Simulation summary

- Bi2EuO4Cl in #123: the free ion's multiplets free-ion μ_eff of the f ion at room temperature 3.1 μB
- V2FeNiLiO8 in #8: r²SCAN+U computed band gap 2.4 eV
- Hg3TeS2 in #5: r²SCAN+rVV10 net magnetic moment μ 0.0 μB per atom
- NaReO4 in P-43m: hybrid DFT (HSE06) computed band gap 5.8 eV